crystal  symmetry  system  theory  remark  result
monoclinic Cu2Ga2Te3S  No. 5  -  PET-MAD corrected by r2SCAN+rVV10, by classical dynamics  an upper limit  log tracer diffusion coefficient of Cu (or its upper limit) at 600 K in the perfect crystal -8.30 log₁₀ of cm²/s; log10 of Cu's ionic conductivity (or its upper limit) at 600 K in the perfect crystal, in dynamics under a potential corrected by DFT -3.81 S/cm
cubic Cu7S4  No. 215  element: Cu, temperature: 600, vacancies: 0  PET-MAD corrected by r2SCAN, by classical dynamics  -  log tracer diffusion coefficient of Cu (or its upper limit) at 600 K in the perfect crystal -5.28 log₁₀ of cm²/s; activation energy of Cu's diffusion in the perfect crystal, in dynamics under a potential corrected by DFT 0.23 eV